Calculated properties

The band of the torsion of OH bonded to Si (one mode per cell) at the reacting site before the step O-HfCl3* + N2H4 → O-HfCl2(NHNH2)* + HCl (earlier: HfCl4 binds at O-H and loses Cl as HCl) on (101) surface of α-cristobalite SiO<sub>2</sub> with 4.9 Q³ silanols/nm² (1.6 nm² surface cell) was studied in r²SCAN+rVV10 (remark: not checked against measurements), where its out-of-plane IR intensity per cell equals 3.4 km/mol.
An In atom (with a share of the trapped electrons; neighbours O at 2.11, 2.16, 2.37 and 2.44 Å; nearest metal Zn at 2.63 Å; 4.04 Å from the defect) at an O vacancy holding one H (charge -1; as H on metal; the missing O was bonded to 1 In and 3 Zn; nearest metals Zn at 1.7 Å, In at 2.0 Å, Zn at 2.3 Å, Zn at 3.1 Å and Zn at 3.2 Å) in low-density amorphous structure of InGaZnO<sub>4</sub> at 4.75 grams per cubic centimetre was studied in LAK ΔSCF on r²SCAN geometries (remark: not checked against measurements; a learned potential made the glass; it may ionize in a larger cell; metals trap two of the electrons, and in HSE06 such forms are almost never as stable as charge +1; without the cell's charged background, about 0.2 eV higher per unit of positive charge), where its ΔE<sub>B</sub>(In 3d) with respect to the pristine-film In average equals -0.88 eV.